Simulation summary

Q: What does HSE06 give for a (010)-oriented surface of V-Pd compound V$_4$Pd in Fmmm (4.2 Å film)?
A: The DOS within ~0.2 eV of E$_F$ is 0.710 states/eV per atom.

Task: estimate the rMS-RPBEl result for the (11-20) surface of Zr4GeC2S in P-6m2 (8.4 Å film).
Answer: DOS within ~0.2 eV of E$_F$ 0.474 states/eV per atom

Task: estimate the r2SCAN result for a (100)-oriented surface of Sc-Pd compound Sc$_3$Pd$_2$ in P4/mbm (7.3 Å film).
Answer: DOS within ~0.2 eV of E$_F$ 1.126 states/eV per atom

Task: estimate the PBEsol result for CoCr2Te4 in C2/m.
Answer: DOS within ~0.2 eV of E$_F$ 0.446 states/eV per atom, spin polarization P close to the Fermi level 24.95 % and maximum atom-resolved spin moment 3.010 Bohr magnetons